Calculated properties

V_O near the interface of HfO2/SiO2 on Si0.5Ge0.5(001) pseudomorphically strained to Si (0.3 Å into the Si0.5Ge0.5 from interface 1, the upper (001) face of Si0.5Ge0.5 against SiO2, total charge 0, reaction: Si-Si + H2O → Si-OH + H-Si) was studied in hybrid DFT (HSE06) (remark: one path at one site in one model; the molecule starts bonded to another atom; not checked against measurements), where its energy of the initial state with respect to the neutral site plus free H2O equals -1.45 eV.
Within r2SCAN+rVV10, an O vacancy near the interface of amorphous La2O3 on amorphous SiO2 (1.2 Å into the amorphous SiO2 from interface 1, total charge 0, reaction: Si-Si + H2O → Si-OH + H-Si) (remark: one path at one site in one model; the reactants have a lower arrangement; not checked against measurements) is found to have an energy of the initial state with respect to the neutral site plus free H2O of -0.47 eV.